aqueous Ge–Si scission in a Ge(SiH3)(OH)2-SiH3 cluster used to model SiGe (H2O as the attacking species, ethylenediamine as the promoter) (3 added explicit waters, c(etchant) = 1 mol/L, along the associative path) was studied in LC-ωPBE-D3(BJ)/SMD//B3LYP-D4 (remark: this method missed its lab check; in ωB97M-V/SMD it lies below a neighboring minimum, so is no barrier from that side), where its ΔG‡(TS1) vs. separated reactants (Ge–O formation + H transfer, 25 °C) equals 40.0 kJ/mol.
Within PBE0-D3(BJ)/SMD//B3LYP-D4, the aqueous oxidation of the Si-Si bond of Si(SiH3)F2-SiH3 (a cluster model of silicon) by H2SO5 (3 further explicit waters, etchant at 1 mol/L, its parts already together, multistep oxidation) (remark: this method missed its lab check; in ωB97M-V/SMD it lies below a neighboring minimum, so is no barrier from that side) is found to have a ΔG‡(TS1) vs. separated reactants (Si–O formation + H transfer, 25 °C) of 57.0 kJ/mol.
the aqueous cleavage of the Si-N bond of Si(NH2)2F-NHSiH3 (a cluster model of silicon nitride) by water (helped by H2SO4) (3 further explicit waters, etchant at 1 mol/L, its parts already together, associative path) was studied in r²SCAN-D4/SMD//B3LYP-D4 (remark: this method missed its lab check; in ωB97M-V/SMD it lies below a neighboring minimum, so is no barrier from that side), where its free energy of the Si–O bond-forming transition state TS1 relative to the isolated reactants at 25 °C equals -3.0 kJ/mol, its relative Gibbs energy of TS4 (hydrogen transfer, 25 °C, separated reactants taken as zero) equals -75.5 kJ/mol and its Gibbs energy of the eighth transition state relative to the separated reactants (H transfer, 25 °C) equals -107.6 kJ/mol.
the aqueous oxidation of the Si-Sb bond of SiH2(OH)-SbH2 (a cluster model of antimony-doped silicon) by H2O2 (3 further explicit waters, etchant at 1 mol/L, multistep oxidation) was studied in DLPNO-CCSD(T)/CBS//B3LYP-D4 plus ωB97M-V/SMD solvation (remark: this method missed its lab check; in ωB97M-V/SMD it lies below a neighboring minimum, so is no barrier from that side), where its ΔG‡(TS1) vs. separated reactants (Si–O formation + H transfer, 25 °C) equals 84.2 kJ/mol.
Ga-N bond breaking by H3PO4(aq) in GaN modeled as a Ga(OH)2(H2O)-NHGa(OH)2(H2O) cluster (plus 3 explicit H2O, etchant conc. 1 M, route beginning with attachment of the incoming group to the metal) was studied in PBE0-D3(BJ)/SMD//B3LYP-D4 (remark: this method missed its lab check; no saddle was found, so a constrained structure stands in for it; includes the metal's uptake of water; the metal may hold too few waters; forms with a further bridge, which can be much lower, were left out), where its free energy of the Ga–O bond-forming transition state TS1 relative to the isolated reactants at 25 °C equals -19.2 kJ/mol.
Within r²SCAN-D4/SMD//B3LYP-D4, the oxidative attack of H2O2 on the Si–Si bond of SiH2(OH)–SiH2OH (a cluster representing silicon) in water (extra explicit H2O: 3, etchant: 1 mol/L, reaction type: multistep oxidation) (remark: this method missed its lab check; in ωB97M-V/SMD it lies below a neighboring minimum, so is no barrier from that side) is found to have a free energy of TS1 with respect to the isolated reactants at 25 °C (Si–O formation with 3 H transfers) of 63.6 kJ/mol and a free energy at 25 °C of the second activated complex (2 hydrogen transfers) relative to the sum of the individual reactant free energies of 63.5 kJ/mol.
Ge–Ge oxidation in Ge(GeH3)F2–GeH3 (Ge cluster model) by CH3CO3H(aq) (extra explicit H2O: 3, etchant: 1 mol/L, reaction type: multistep oxidation) was studied in LC-ωPBE-D3(BJ)/SMD//B3LYP-D4 (remark: this method missed its lab check; in ωB97M-V/SMD it lies below a neighboring minimum, so is no barrier from that side), where its ΔG‡(TS1) vs. separated reactants (Ge–O formation + H transfer, 25 °C) equals 37.2 kJ/mol.
Si–N bond cleavage in the silicon nitride cluster model Si(NH2)2F-NHSiH3 by HF with acetic acid in aqueous solution (with 3 extra water molecules treated explicitly, 1 mol L⁻¹ preassembled etchant, via an associative pathway) was studied in LC-ωPBE-D3(BJ)/SMD//B3LYP-D4 (remark: this method missed its lab check; in ωB97M-V/SMD it lies below a neighboring minimum, so is no barrier from that side), where its free energy of the Si–F bond-forming transition state TS1 relative to the isolated reactants at 25 °C equals 5.9 kJ/mol, its free energy of the hydrogen-transfer transition state TS2 with respect to the isolated reactants at 25 °C equals -56.5 kJ/mol and its relative Gibbs energy of TS4 (hydrogen transfer, 25 °C, separated reactants taken as zero) equals -87.5 kJ/mol.
Si–O bond cleavage in the silicon oxynitride cluster model SiF3-OSi(NH2)3 by HF in aqueous solution (3 added explicit waters, c(etchant) = 1 mol/L, along the associative path) was studied in ωB97M-V/C-PCM//B3LYP-D4 (remark: this method missed its lab check; no saddle was found, so a constrained structure stands in for it; in ωB97M-V/SMD it lies below a neighboring minimum, so is no barrier from that side), where its free energy of the Si–O bond-forming transition state TS1 relative to the isolated reactants at 25 °C equals 19.0 kJ/mol.
the Ge(OH)3-GeH3 + H2O2 reaction in water (Ge–Ge bond oxidation, Ge cluster model) (extra explicit H2O: 3, etchant: 1 mol/L, reaction type: multistep oxidation) was studied in LC-ωPBE-D3(BJ)/SMD//B3LYP-D4 (remark: this method missed its lab check; in ωB97M-V/SMD it lies below a neighboring minimum, so is no barrier from that side), where its free energy of TS1 with respect to the isolated reactants at 25 °C (Ge–O formation with 2 H transfers) equals 78.8 kJ/mol.
Within LC-ωPBE-D3(BJ)/SMD//B3LYP-D4, the aqueous cleavage of the Ge-Ge bond of GeH2(OH)-GeH3 (a cluster model of germanium) by F⁻ (3 further explicit waters, etchant at 1 mol/L, associative path) (remark: this method missed its lab check; no saddle was found, so a constrained structure stands in for it) is found to have a free energy of the Ge–F bond-forming transition state TS1 relative to the isolated reactants at 25 °C of 101.7 kJ/mol.
Within r²SCAN-D4/SMD//B3LYP-D4, the aqueous cleavage of the Si-O bond of SiF3-OSi(CH3)3 (a cluster model of a silylated oxide or low-k film) by F⁻ (3 added explicit waters, c(etchant) = 1 mol/L, along the associative path) (remark: this method missed its lab check; no saddle was found, so a constrained structure stands in for it) is found to have a free energy of the Si–F bond-forming transition state TS1 relative to the isolated reactants at 25 °C of 31.4 kJ/mol.
the aqueous cleavage of the Si-Si bond of Si(OH)3-SiH3 (a cluster model of silicon) by water (helped by HF) (3 further explicit waters, etchant at 1 mol/L, associative path) was studied in PBE0-D3(BJ)/SMD//B3LYP-D4 (remark: this method missed its lab check; in ωB97M-V/SMD it lies below a neighboring minimum, so is no barrier from that side), where its free energy of the Si–O bond-forming transition state TS1 relative to the isolated reactants at 25 °C equals 74.4 kJ/mol.
aqueous Hf-O scission with HF2⁻ as the etching species (Hf(OH)3-OHf(OH)3 cluster for HfO2) (no further explicit waters, etchant at 1 mol/L, a path on which the metal first binds the new group) was studied in LC-ωPBE-D3(BJ)/SMD//B3LYP-D4 (remark: this method missed its lab check; in ωB97M-V/SMD it lies below a neighboring minimum, so is no barrier from that side; includes the metal's uptake of water; the metal may hold too few waters; with so few waters the separated reactants lie too high, so the etchant seems too reactive; forms with a further bridge, which can be much lower, were left out), where its ΔG‡(TS1) vs. separated reactants (Hf–F formation + H transfer, 25 °C) equals 10.7 kJ/mol.
the GeH2F-GeH3 + H2O2 reaction in water (Ge–Ge bond oxidation, Ge cluster model) (extra explicit H2O: 3, etchant: 1 mol/L, reaction type: multistep oxidation) was studied in LC-ωPBE-D3(BJ)/SMD//B3LYP-D4 (remark: this method missed its lab check; in ωB97M-V/SMD it lies below a neighboring minimum, so is no barrier from that side), where its free energy of TS1 with respect to the isolated reactants at 25 °C (Ge–O formation with 2 H transfers) equals 67.0 kJ/mol.
Within LC-ωPBE-D3(BJ)/SMD//B3LYP-D4, Ge-Si bond breaking by F⁻(aq) in SiGe modeled as a Ge(SiH3)2(OH)-SiH3 cluster (3 added explicit waters, c(etchant) = 1 mol/L, along the associative path) (remark: this method missed its lab check; no saddle was found, so a constrained structure stands in for it) is found to have a free energy of the Ge–F bond-forming transition state TS1 relative to the isolated reactants at 25 °C of 68.3 kJ/mol.
the aqueous cleavage of the Si-H bond of Si(GeH3)2F-H (a cluster model of SiGe) by F⁻ (3 further explicit waters, etchant at 1 mol/L, associative path) was studied in ωB97M-V/C-PCM//B3LYP-D4 (remark: this method missed its lab check; no saddle was found, so a constrained structure stands in for it), where its free energy of the Si–F bond-forming transition state TS1 relative to the isolated reactants at 25 °C equals 41.3 kJ/mol.
Within ωB97M-V/C-PCM//B3LYP-D4, HF2⁻ attack on SiH3-Br in water leading to Si–Br cleavage (3 added explicit waters, c(etchant) = 1 mol/L, along the associative path) (remark: this method missed its lab check; no saddle was found, so a constrained structure stands in for it; in ωB97M-V/SMD it lies below a neighboring minimum, so is no barrier from that side) is found to have a free energy of the Si–F bond-forming transition state TS1 relative to the isolated reactants at 25 °C of 30.9 kJ/mol.
the aqueous cleavage of the Si-H bond of Si(OSiH3)(SiH3)2-H (a cluster model of silicon's native oxide) by HF2⁻ (3 further explicit waters, etchant at 1 mol/L, associative path) was studied in ωB97M-V/C-PCM//B3LYP-D4 (remark: this method missed its lab check; no saddle was found, so a constrained structure stands in for it), where its free energy of the Si–F bond-forming transition state TS1 relative to the isolated reactants at 25 °C equals 91.9 kJ/mol.
the hydrolytic cleavage of the Ge-Ge bond of GeH(GeH3)F-GeH3 in liquid water (cluster model for Ge) (model with 3 extra explicit waters, reacting associatively in pure water) was studied in PBE0-D3(BJ)/SMD//B3LYP-D4 (remark: this method missed its lab check; no saddle was found, so a constrained structure stands in for it; in ωB97M-V/SMD it lies below a neighboring minimum, so is no barrier from that side), where its free energy of the Ge–O bond-forming transition state TS1 relative to the isolated reactants at 25 °C equals 21.3 kJ/mol.
Within PBE0-D3(BJ)/SMD//B3LYP-D4, aqueous Ge-Ge hydrolysis in SiGe modeled as the Ge(SiH3)2(OH)-GeH3 cluster (model with 3 extra explicit waters, reacting associatively in pure water) (remark: this method missed its lab check; in ωB97M-V/SMD it lies below a neighboring minimum, so is no barrier from that side) is found to have a ΔG‡(TS1) vs. separated reactants (Ge–O formation + H transfer, 25 °C) of 121.4 kJ/mol, a Gibbs free energy of TS3 (H transfer) relative to the separated reactants at 25 °C of 129.7 kJ/mol and a relative Gibbs energy of TS4 (hydrogen transfer, 25 °C, separated reactants taken as zero) of 127.1 kJ/mol.
Within ωB97M-V/C-PCM//B3LYP-D4, the aqueous cleavage of the Ti-N bond of Ti(NH2)3-NHTi(NH2)3 (a cluster model of a nitrogen-rich nitride of Ti) by H3PO4 (plus 3 explicit H2O, etchant conc. 1 M, route beginning with attachment of the incoming group to the metal) (remark: this method missed its lab check; in ωB97M-V/SMD it lies below a neighboring minimum, so is no barrier from that side; includes the metal's uptake of water; the metal may hold too few waters; forms with a further bridge, which can be much lower, were left out) is found to have a free energy of the Ti–O bond-forming transition state TS1 relative to the isolated reactants at 25 °C of -349.5 kJ/mol.
Si-O bond breaking by F⁻(aq) in SiO2 modeled as a Si(OH)F2-OSiH3 cluster (6 added explicit waters, c(etchant) = 1 mol/L, along the associative path) was studied in LC-ωPBE-D3(BJ)/SMD//B3LYP-D4 (remark: this method missed its lab check; in ωB97M-V/SMD it lies below a neighboring minimum, so is no barrier from that side), where its free energy of the Si–F bond-forming transition state TS1 relative to the isolated reactants at 25 °C equals 11.2 kJ/mol, its Gibbs free energy of TS3 (H transfer) relative to the separated reactants at 25 °C equals 23.6 kJ/mol and its relative Gibbs energy of TS4 (hydrogen transfer, 25 °C, separated reactants taken as zero) equals 25.3 kJ/mol.
Within ωB97M-V/SMD//B3LYP-D4, the aqueous cleavage of the Ti-N bond of Ti(OH)3-NHTi(OH)3 (a cluster model of the oxidised surface of a nitride of Ti) by HBr (3 further explicit waters, etchant at 1 mol/L, its parts already together, a path on which the metal first binds the new group) (remark: this method missed its lab check; the vibrations don't confirm a saddle; includes the metal's uptake of water; the metal may hold too few waters; forms with a further bridge, which can be much lower, were left out) is found to have a free energy of the Ti–Br bond-forming transition state TS1 relative to the isolated reactants at 25 °C of -34.6 kJ/mol.
Within DLPNO-CCSD(T)/CBS//B3LYP-D4 plus ωB97M-V/SMD solvation, the aqueous cleavage of the Si-F bond of SiH3-F by water (3 further explicit waters, in pure water, associative path) (remark: this method missed its lab check; no saddle was found, so a constrained structure stands in for it; in ωB97M-V/SMD it lies below a neighboring minimum, so is no barrier from that side) is found to have a free energy of the Si–O bond-forming transition state TS1 relative to the isolated reactants at 25 °C of 21.1 kJ/mol.
Within ωB97M-V/C-PCM//B3LYP-D4, the aqueous oxidation of the Si-Si bond of SiH-Si under the dimer of a nine-atom cage cut from Si(100) and capped with H (a cluster model of silicon) by HO2⁻ (extra explicit H2O: 3, etchant: 1 mol/L, reaction type: multistep oxidation) (remark: this method missed its lab check; the vibrations don't confirm a saddle) is found to have a free energy of the Si–O bond-forming transition state TS1 relative to the isolated reactants at 25 °C of 26.4 kJ/mol.
wet-chemical oxidation by aqueous HO2⁻ of the Si-H bond in Si(OH)F2-H (extra explicit H2O: 3, etchant: 1 mol/L, reaction type: multistep oxidation) was studied in ωB97M-V/SMD//B3LYP-D4 (remark: this method missed its lab check; the vibrations don't confirm a saddle), where its free energy of the Si–O bond-forming transition state TS1 relative to the isolated reactants at 25 °C equals 24.7 kJ/mol.
the Si-O bond-breaking reaction between the SiON model cluster Si(NHSiH3)(OSiH3)(OH)-OSiH3 and water in aqueous solution (model with 3 extra explicit waters, reacting associatively in pure water) was studied in PBE0-D3(BJ)/SMD//B3LYP-D4 (remark: this method missed its lab check; in ωB97M-V/SMD it lies below a neighboring minimum, so is no barrier from that side), where its free energy of the Si–O bond-forming transition state TS1 relative to the isolated reactants at 25 °C equals 50.3 kJ/mol, its free energy of the hydrogen-transfer transition state TS2 with respect to the isolated reactants at 25 °C equals 74.3 kJ/mol, its Gibbs free energy of TS3 (H transfer) relative to the separated reactants at 25 °C equals 74.4 kJ/mol and its G_rel of the 4th TS (Si–O bond-breaking step, 25 °C, separated reactants as reference) equals 75.4 kJ/mol.
the oxidation of the SiGe model compound GeH(SiH3)F–H at the Ge–H bond with HO2⁻ in aqueous solution (extra explicit H2O: 3, etchant: 1 mol/L, reaction type: multistep oxidation) was studied in r²SCAN-D4/SMD//B3LYP-D4 (remark: this method missed its lab check; no saddle was found, so a constrained structure stands in for it), where its free energy of the Ge–O bond-forming transition state TS1 relative to the isolated reactants at 25 °C equals 18.8 kJ/mol.
acid hydrolysis of the Ge–O bond in Ge(OH)3-OSi(OH)3 (a cluster model of SiGe oxide) with aqueous H3O⁺ (3 added explicit waters, c(etchant) = 1 mol/L, along the associative path) was studied in PBE0-D3(BJ)/SMD//B3LYP-D4 (remark: this method missed its lab check; in ωB97M-V/SMD it lies below a neighboring minimum, so is no barrier from that side; probably too high, as the hydronium must stay beside the bond), where its free energy of the Ge–O bond-forming transition state TS1 relative to the isolated reactants at 25 °C equals 42.6 kJ/mol, its free energy of the hydrogen-transfer transition state TS2 with respect to the isolated reactants at 25 °C equals 61.5 kJ/mol and its Gibbs energy ΔG at 25 °C of transition state 3 (germanium–oxygen bond cleavage accompanied by hydrogen transfer) referenced to infinitely separated reactants equals 60.6 kJ/mol.
Within PBE0-D3(BJ)/SMD//B3LYP-D4, hydrolytic cleavage of the silicon–oxygen bond of the SiO2 model compound SiF3-OSi(OH)2F facilitated by aqueous H3PO4 (3 added explicit waters, c(etchant) = 1 mol/L, along the associative path) (remark: this method missed its lab check; no saddle was found, so a constrained structure stands in for it) is found to have a free energy of the Si–O bond-forming transition state TS1 relative to the isolated reactants at 25 °C of 30.3 kJ/mol.
Within ωB97M-V/C-PCM//B3LYP-D4, Ge–H bond rupture in aqueous medium with F⁻ as the etching species (SiGe represented by the cluster Ge(SiH3)F2–H) (3 added explicit waters, c(etchant) = 1 mol/L, along the associative path) (remark: this method missed its lab check; no saddle was found, so a constrained structure stands in for it; in ωB97M-V/SMD it lies below a neighboring minimum, so is no barrier from that side) is found to have a free energy of the Ge–F bond-forming transition state TS1 relative to the isolated reactants at 25 °C of 35.5 kJ/mol.